Computed values

Task: estimate the DFT (r2SCAN) result for β-Ga2O3 (C2/m) (threefold (two tetrahedral Ga neighbors) O site).
Answer: on-site force constant of O along the softest direction 5.3 eV/Å², intermediate principal on-site spring constant k_mid of oxygen 22.5 eV/Å² and on-site spring constant k_max of oxygen in the direction of greatest stiffness 25.8 eV/Å²

Q: What does DFT (PBEsol) give for O_C in carbon (Fd3̄m) (neutral defect with 2 unpaired electrons) (remark: from a small supercell, whose images affect the defect strongly)?
A: The on-site force constant of O along the softest direction is 14.7 eV/Å², the intermediate principal on-site spring constant k_mid of oxygen is 29.7 eV/Å² and the on-site spring constant k_max of oxygen in the direction of greatest stiffness is 38.1 eV/Å².

Q: What does DFT (r2SCAN) give for O_C in 4H-silicon carbide (P6₃mc) (polytype: 4H, site: C (hexagonal), charge: +2 e)?
A: The on-site force constant of O along the softest direction is 8.2 eV/Å², the intermediate principal on-site spring constant k_mid of oxygen is 8.5 eV/Å² and the on-site spring constant k_max of oxygen in the direction of greatest stiffness is 8.5 eV/Å².

Task: estimate the hybrid DFT (HSE06) result for indium gallium zinc oxide (R3m) (ordered structural model, O site with 1 Ga and 3 Zn nearest neighbors).
Answer: on-site force constant of O along the softest direction 13.5 eV/Å², intermediate principal on-site spring constant k_mid of oxygen 13.5 eV/Å² and on-site spring constant k_max of oxygen in the direction of greatest stiffness 13.7 eV/Å²